Computed values

r2SCAN meta-GGA gives Sc2PaIO8 (Cmmm) an electron effective mass along [100] of 1.0 m0, a conduction-band effective mass along b of 1.2 m0 and a conduction-band effective mass along c of 1.5 m0.